DFT results

Ni$_{12}$Sn$_3$Zn [No. 123]
functional: DFT-r2SCAN
mean Bader basin volume (Ni): 11.7 Å³
mean Bader basin volume (Zn): 10.6 Å³
mean Bader basin volume (Sn): 14.7 Å³

MoRu$_3$ [No. 44]
functional: DFT-r2SCAN
field gradient Vzz (Mo): -3.37 ×10²¹ V/m²
field gradient's asymmetry (Mo): 0.13
quadrupole coupling size (Mo): 1.79 MHz
highest NQR line (Mo): 0.536 MHz

AgAu$_{12}$Pd$_3$ [No. 123]
functional: DFT-r2SCAN
energy of formation: -0.08 eV per atom

La$_3$NpO$_8$ [No. 63]
functional: DFT-r2SCAN
net moment: 0.00 μB per atom

LaBiS [P4/nmm]
functional: DFT-HSE06
calculated band gap: 0.00 eV

SrBiS3 [P212121]
functional: r2SCAN+rVV10
electrons per atom (filled shells, Bi 6s): 1.9
band centre from the valence band top (filled shells, Bi 6s): -10.22 eV
electrons per atom (filled shells, Bi 6p): 2.2
electrons per atom (filled shells, S 3p): 4.8
band centre from the valence band top (filled shells, S 3p): -2.28 eV

As$_2$S$_2$Se [No. 14]
functional: r2SCAN+rVV10
mean Bader basin volume (As): 19.7 Å³
mean Bader basin volume (Se): 27.3 Å³
mean Bader basin volume (S): 26.9 Å³

BClEuF$_4$ [No. 31]
functional: DFT-r2SCAN
site moments (Eu): 6.81 μB

manganese bismuth telluride [No. 12]
functional: r2SCAN+rVV10
shear modulus: 14.0 GPa
Young's modulus: 36.6 GPa
Poisson ratio: 0.30
density: 7.25 g/cm³
hydrostatic bulk modulus: 30.4 GPa
universal anisotropy index: 2.9

Mn3Co8Si5 [Pm-3m]
functional: r2SCAN + spin-orbit coupling
spin magnetisation: 1.15 T

Bi$_2$CaGa [No. 123]
functional: r2SCAN+rVV10
field gradient Vzz (Ca): -0.67 ×10²¹ V/m²
field gradient's asymmetry (Ca): 0.00
quadrupole coupling size (Ca): 0.660 MHz
highest NQR line (Ca): 0.141 MHz
field gradient Vzz (Ga): 2.40 ×10²¹ V/m²
field gradient's asymmetry (Ga): 0.00

Cs3AuO [P63/mmc]
functional: r2SCAN+rVV10
calculated band gap: 1.65 eV